Computed values

| Compound | System | Theory | Remark | Result |
|---|---|---|---|---|
| bare Ru(0001) substrate | ordered monolayer of the phosphonic acid C6H7O3P (R-PO(OH)2 → RPO3* + H2, R = phenyl), 4.54 molecules per nm², 2 per cell | rev-vdW-DF2 | this kind of calculation missed its lab check; such changes were mostly too negative | work function change upon coating -1.37 eV |
| bare Cu(111) substrate | ordered monolayer of the thiol C12H23F3S (R-SH → RS* + ½ H2, R = 12,12,12-trifluorododecyl), 3.64 molecules per nm², 1 per cell | r2SCAN+rVV10 on rev-vdW-DF2 geometries | this kind of calculation missed its lab check; without the metal adatoms that real thiolates bind; such changes were mostly too negative | work function change upon coating 0.27 eV |
| pristine Cu₂O(111) | ordered monolayer of the thiol C6H5F9S (R-SH → RS* + H*, R = 1H,1H,2H,2H-perfluorohexyl, H* on a surface anion), 2.15 molecules per nm², 2 per cell | BEEF-vdW on rev-vdW-DF2 geometries | this kind of calculation missed its lab check; such changes were mostly too negative; a non-stoichiometric surface may be more stable; includes a rearrangement of the surface | change in work function after coating, taken as the vacuum-level step with band bending neglected -0.16 eV |
| bare Mo(110) substrate | ordered monolayer of the alcohol C18H38O (R-OH → RO* + ½ H2, R = octadecyl), 4.09 molecules per nm², 2 per cell | optB88-vdW on rev-vdW-DF2 geometries | this kind of calculation missed its lab check; such changes were mostly too negative; noisy by about 0.05 eV | work function change upon coating -1.97 eV |